compound  symmetry  case  functional  volume per atom [Å³/atom]
SrTaP$_2$O$_8$  C2/m  -2% equibiaxial strain in (001)  PBEsol  13.3
HfNbC  Pmn2$_1$  -  PET-OMat-S (machine-learned potential)  15.4
TiSn3O8  C222  -  PBE0  13.0
TaW$_5$  Cmmm  -  LDA  15.7
ordered HgSe$_{0.25}$Te$_{0.75}$  R3m  -  PBEsol  33.0
TiAs$_2$O$_6$Br$_2$  P$\bar{3}$  -  LDA  16.0
Sr$_2$Ca$_2$Mg$_2$P$_2$BiSb  Cm  -  PET-MAD-S 1.6 (machine-learned potential)  28.9
ordered Mg$_{0.25}$Zn$_{0.75}$Te$_{0.25}$S$_{0.5}$Se$_{0.25}$  Amm2  -  LDA  22.4
TlGa$_2$AlAs$_4$  I$\bar{4}$2m  -  WC  24.5
Zr$_3$Pd$_2$PtZn$_3$In$_3$  Imm2  -  PET-OMAD-S (machine-learned potential)  17.5
Sr3Ti2ZrO9  P-3m1  -  HSE06  12.6
Y$_2$AgSi  Amm2  -  MS-PBEl  24.0
D022 VAl3  I4/mmm  -0.8% uniaxial strain along [100]  LDA  14.0
SrLaFe2O6  Fm-3m  -  SevenNet-l3i5 (machine-learned potential)  12.1
Ta$_3$W$_2$Ru  P4/mmm  -  vdW-DF-C09  16.3
IrSnTe$_4$  C2/m  uniaxially strained by +3% along [001]  LDA  27.1
W$_5$Pt  Cmmm  -  PBEsol  15.6
InSi2  R-3m  -  HSE06  21.2
NbS$_2$ (niobium disulfide)  R$\bar{3}$m  -0.5% equibiaxial strain in (0001)  HSE06+D3(BJ)  18.2
SnSi3  P-6m2  -  GFN1-xTB (tight binding)  24.2
TlGeSbI6  P312  -  PBEsol  41.3
CuZn$_2$GaTe$_4$  I$\bar{4}$2m  -  optB88-vdW  28.8
AgCu$_2$SbTe$_4$  I$\bar{4}$2m  -  r2SCAN+D3(BJ)  28.9
ordered In$_{0.5}$Ga$_{0.5}$P$_{0.25}$Sb$_{0.75}$  Cm  under 3 GPa pressure  r2SCAN+D3(BJ)  27.7
Ta$_8$Al  I4/mmm  -1% equibiaxial strain in (001)  HSE06  17.7
Cs2TeO3  P321  -  r²SCAN  26.6
AlInWO6  P312  -  LDA  10.3
ordered Mg$_{0.5}$Zn$_{0.5}$Te  I$\bar{4}$2d  -  PET-MAD-S 1.6 (machine-learned potential)  31.0
NaAl$_2$S$_3$I  Cm  -  r²SCAN  26.6
Sc$_2$PbTiO$_6$  R3  +3.6% equibiaxial strain in (0001)  r²SCAN  13.0
Na2CdSTe  P3m1  -  r²SCAN  26.4
SrCaCdTeO$_6$  Cm  -  r²SCAN  13.4